crystal & space group & functional & enthalpy of mixing ΔH$_{mix}$ from the P63/mmc end members Nb$_{2}$AlC and Nb$_{2}$SiC [meV atom⁻¹] \\
\hline
Nb$_{12}$AlSi$_{5}$C$_{6}$ & No. 189 & MS0 & 5.982 \\